Simulation summary

formula & case & theory & remark & result \\
\hline
amorphous In-Ga-Zn oxide (In:Ga:Zn = 3:2:1) & O atom (bonded to 3 In and 1 Zn at 2.11 to 2.32 Å), defect-free, quenched sample 3 & LAK on r²SCAN geometries & such values missed their lab check; a learned potential made the glass & ¹⁷O quadrupolar coupling constant C_Q -3.07 MHz \\
amorphous gallium zinc oxide with an atomic Ga:Zn ratio of 1:5 & O atom (bonded to 1 Ga and 3 Zn; 3.21 Å from the defect) at an O vacancy holding one H (charge +1; as H on metal; the missing O was bonded to 1 Ga and 3 Zn; nearest metals Zn at 1.9 Å, Ga at 2.0 Å, Zn at 2.0 Å, Zn at 2.4 Å and Zn at 3.1 Å) & r2SCAN & such values missed their lab check; a learned potential made the glass; the sign means little, as η is near 1 & ¹⁷O quadrupolar coupling constant C_Q -1.73 MHz; asymmetry parameter η of the electric field gradient tensor 0.94 \\
amorphous multicomponent oxide with In, Ga and Zn cations in a mole ratio of 1:3:2 & O atom (bonded to 1 In and 2 Ga; 2.94 Å from the defect) at interstitial H (charge -1; as H on metal; nearest metals In at 1.8 Å, In at 2.3 Å, Ga at 2.4 Å, Ga at 2.7 Å and Ga at 3.1 Å) & r2SCAN & such values missed their lab check; a learned potential made the glass; usually not the lowest form at this charge; includes a lasting rearrangement of the glass & ¹⁷O quadrupolar coupling constant C_Q 5.50 MHz; asymmetry parameter η of the electric field gradient tensor 0.10 \\
amorphous multicomponent oxide with In, Ga and Zn cations in a mole ratio of 4:1:1 & O atom (bonded to 1 In and 2 Zn; 3.69 Å from the defect) at an O vacancy with one H 3.2 Å away (charge -1; as H on metal; the missing O was bonded to 2 In, 1 Ga and 1 Zn; the metals nearest to the vacant site are Ga at 1.5 Å, In at 1.9 Å, In at 2.1 Å, Ga at 3.7 Å and In at 3.8 Å) & LAK on r²SCAN geometries & such values missed their lab check; a learned potential made the glass; it may ionize in a larger cell; metals trap two of the electrons, and in HSE06 such forms are almost never as stable as charge +1; includes a lasting rearrangement of the glass & ¹⁷O quadrupolar coupling constant C_Q 4.27 MHz \\
amorphous indium zinc oxide with an atomic In:Zn ratio of 2:1 & O atom (bonded to 3 In; 2.98 Å from the defect) at interstitial H (charge -1; as H on metal; nearest metals Zn at 1.7 Å, In at 2.0 Å, Zn at 2.5 Å, In at 3.1 Å and In at 3.3 Å) & HSE06 on r²SCAN geometries & such values missed their lab check; a learned potential made the glass; usually not the lowest form at this charge; includes a lasting rearrangement of the glass & ¹⁷O quadrupolar coupling constant C_Q 3.90 MHz \\
amorphous multicomponent oxide with In, Ga and Zn cations in a mole ratio of 2:3:1 & O atom (bonded to 1 In and 3 Ga at 1.88 to 2.55 Å), defect-free, quenched sample 3 & LAK on r²SCAN geometries & such values missed their lab check; a learned potential made the glass & ¹⁷O quadrupolar coupling constant C_Q 4.41 MHz \\
amorphous indium gallium oxide with an atomic In:Ga ratio of 1:2 & O atom (bonded to 3 In; 3.09 Å from the defect) at interstitial H (charge +1; as a hydroxyl; nearest metals Ga at 2.3 Å, Ga at 2.4 Å, In at 2.5 Å, Ga at 3.0 Å and In at 3.0 Å) & LAK on r²SCAN geometries & such values missed their lab check; a learned potential made the glass & ¹⁷O quadrupolar coupling constant C_Q 4.68 MHz \\
amorphous multicomponent oxide with In, Ga and Zn cations in a mole ratio of 2:1:2 & O atom (bonded to 1 In, 1 Ga and 1 Zn; 3.21 Å from the defect) at an O vacancy (charge 0; the missing O was bonded to 1 In, 1 Ga and 1 Zn; nearest metals Ga at 1.6 Å, In at 1.6 Å, Zn at 2.0 Å, In at 3.3 Å and Zn at 3.4 Å) & HSE06 on r²SCAN geometries & such values missed their lab check; a learned potential made the glass & ¹⁷O quadrupolar coupling constant C_Q 4.66 MHz \\
amorphous multicomponent oxide with In, Ga and Zn cations in a mole ratio of 5:1:6 & O atom (bonded to 1 In, 1 Ga and 2 Zn at 1.88 to 2.17 Å), defect-free, quenched sample 5 & r²SCAN with semicore states & such values missed their lab check; a learned potential made the glass & ¹⁷O quadrupolar coupling constant C_Q -1.74 MHz \\
amorphous indium zinc oxide with an atomic In:Zn ratio of 1:2 & O atom (neighbours In at 2.05 Å (which has 4 O), In at 2.20 Å (6 O), In at 2.45 Å (6 O), In at 2.49 Å (6 O); 2.19 Å from the defect) at an O vacancy (charge +2; the missing O was bonded to 2 In and 2 Zn; nearest metals In at 2.2 Å, Zn at 2.2 Å, In at 2.3 Å, Zn at 2.8 Å and Zn at 3.4 Å) & r2SCAN & such values missed their lab check; a learned potential made the glass & ¹⁷O quadrupolar coupling constant C_Q 4.74 MHz; asymmetry parameter η of the electric field gradient tensor 0.46 \\
amorphous In-Ga-Zn oxide (In:Ga:Zn = 2:1:3) & O atom (bonded to 3 In and 1 Zn; 3.80 Å from the defect) at an O vacancy (charge 0; the missing O was bonded to 2 In and 2 Zn; nearest metals In at 1.6 Å, Zn at 1.8 Å, In at 2.3 Å, Zn at 2.5 Å and Zn at 3.4 Å) & HSE06 on r²SCAN geometries & such values missed their lab check; a learned potential made the glass & ¹⁷O quadrupolar coupling constant C_Q 2.31 MHz \\
amorphous indium zinc oxide with an atomic In:Zn ratio of 1:3 & O atom (bonded to 2 In and 2 Zn; 2.10 Å from the defect) at an O vacancy holding two H (charge 0; as two H on metals; the missing O was bonded to 3 In and 1 Zn; nearest metals In at 1.7 Å, Zn at 2.3 Å, In at 2.4 Å, In at 2.7 Å and In at 3.6 Å) & HSE06 on r²SCAN geometries & such values missed their lab check; a learned potential made the glass; the sign means little, as η is near 1 & ¹⁷O quadrupolar coupling constant C_Q -2.51 MHz \\
a-InGaZnO$_4$ (cooling rate 270 K/ps) & O atom (bonded to 1 Ga and 2 Zn; 3.64 Å from the defect) at interstitial H (charge -1; as a hydroxyl; nearest metals Zn at 2.3 Å, Zn at 2.4 Å, In at 3.0 Å, Ga at 3.0 Å and In at 3.0 Å) & LAK on r²SCAN geometries & such values missed their lab check; a learned potential made the glass; metals trap two of the electrons, and in HSE06 such forms are almost never as stable as charge +1 & ¹⁷O quadrupolar coupling constant C_Q 4.77 MHz \\
amorphous indium gallium oxide with an atomic In:Ga ratio of 2:1 & O atom (bonded to 2 In and 2 Ga at 1.91 to 2.30 Å), defect-free, quenched sample 8 & LAK on r²SCAN geometries & such values missed their lab check; a learned potential made the glass & ¹⁷O quadrupolar coupling constant C_Q 3.17 MHz \\
amorphous multicomponent oxide with In, Ga and Zn cations in a mole ratio of 10:1:1 & O atom (bonded to 3 In and 1 Zn; 2.67 Å from the defect) at an O vacancy (charge 0; the missing O was bonded to 2 In, 1 Ga and 1 Zn; nearest metals In at 1.4 Å, Ga at 1.7 Å, In at 2.5 Å, Zn at 2.6 Å and In at 3.5 Å) & LAK on r²SCAN geometries & such values missed their lab check; a learned potential made the glass & ¹⁷O quadrupolar coupling constant C_Q -2.13 MHz \\
amorphous multicomponent oxide with In, Ga and Zn cations in a mole ratio of 1:1:4 & O atom (bonded to 2 Ga and 1 Zn at 1.87 to 2.02 Å), defect-free, quenched sample 6 & LAK on r²SCAN geometries & such values missed their lab check; a learned potential made the glass & ¹⁷O quadrupolar coupling constant C_Q 4.29 MHz \\
amorphous multicomponent oxide with In, Ga and Zn cations in a mole ratio of 1:2:1 & O atom (bonded to 1 In, 1 Ga and 1 Zn at 1.84 to 2.05 Å), defect-free, quenched sample 6 & LAK on r²SCAN geometries & such values missed their lab check; a learned potential made the glass & ¹⁷O quadrupolar coupling constant C_Q 4.90 MHz \\
amorphous indium zinc oxide with an atomic In:Zn ratio of 1:5 & O atom (bonded to 2 In and 2 Zn at 1.90 to 2.28 Å), defect-free, quenched sample 3 & r²SCAN with semicore states & such values missed their lab check; a learned potential made the glass & ¹⁷O quadrupolar coupling constant C_Q -2.66 MHz \\
amorphous indium gallium oxide with an atomic In:Ga ratio of 1:1 & O atom (neighbours Ga at 1.98 Å (which has 5 O), In at 2.03 Å (4 O), In at 2.16 Å (5 O); 2.78 Å from the defect) at an O vacancy (charge +2; the missing O was bonded to 1 In and 2 Ga; nearest metals In at 2.4 Å, Ga at 2.9 Å, In at 3.3 Å, Ga at 3.4 Å and Ga at 3.5 Å) & LAK on r²SCAN geometries & such values missed their lab check; a learned potential made the glass; includes a lasting rearrangement of the glass & ¹⁷O quadrupolar coupling constant C_Q 5.53 MHz; asymmetry parameter η of the electric field gradient tensor 0.59 \\
amorphous indium gallium oxide with an atomic In:Ga ratio of 1:5 & O atom (bonded to 1 In and 2 Ga; 3.99 Å from the defect) at an O vacancy holding one H (charge -1; as H on metal; the missing O was bonded to 1 In and 2 Ga; nearest metals Ga at 1.8 Å, In at 2.1 Å, Ga at 2.1 Å, Ga at 3.4 Å and Ga at 3.6 Å) & LAK on r²SCAN geometries & such values missed their lab check; a learned potential made the glass; metals trap two of the electrons, and in HSE06 such forms are almost never as stable as charge +1 & ¹⁷O quadrupolar coupling constant C_Q 5.11 MHz \\
amorphous gallium zinc oxide with an atomic Ga:Zn ratio of 2:1 & O atom (bonded to 3 Ga at 1.82 to 1.92 Å), defect-free, quenched sample 3 & LAK on r²SCAN geometries & such values missed their lab check; a learned potential made the glass & ¹⁷O quadrupolar coupling constant C_Q 5.23 MHz \\
amorphous multicomponent oxide with In, Ga and Zn cations in a mole ratio of 1:4:1 & O atom (bonded to 3 Ga; 3.25 Å from the defect) at interstitial H (charge -1; as a hydroxyl; nearest metals Ga at 2.4 Å, Ga at 2.5 Å, Ga at 2.6 Å, Ga at 3.0 Å and In at 3.1 Å) & LAK on r²SCAN geometries & such values missed their lab check; a learned potential made the glass; metals trap two of the electrons, and in HSE06 such forms are almost never as stable as charge +1 & ¹⁷O quadrupolar coupling constant C_Q 6.29 MHz \\
amorphous In-Ga-Zn oxide (In:Ga:Zn = 1:1:2) & O atom (bonded to 2 In and 1 Ga; 3.56 Å from the defect) at an O vacancy holding one H (charge -1; as H on metal; the missing O was bonded to 1 In, 1 Ga and 2 Zn; nearest metals In at 1.6 Å, Ga at 1.6 Å, Zn at 2.5 Å, Ga at 2.9 Å and Zn at 2.9 Å) & HSE06 on r²SCAN geometries & such values missed their lab check; a learned potential made the glass; metals trap two of the electrons, and in HSE06 such forms are almost never as stable as charge +1; the sign means little, as η is near 1 & ¹⁷O quadrupolar coupling constant C_Q 4.38 MHz \\
amorphous indium zinc oxide with an atomic In:Zn ratio of 5:1 & O atom (bonded to 3 In; 2.72 Å from the defect) at interstitial H (charge +1; as a hydroxyl; nearest metals In at 2.6 Å, In at 2.6 Å, In at 2.6 Å, In at 2.8 Å and In at 3.4 Å) & LAK on r²SCAN geometries & such values missed their lab check; a learned potential made the glass & ¹⁷O quadrupolar coupling constant C_Q 4.41 MHz \\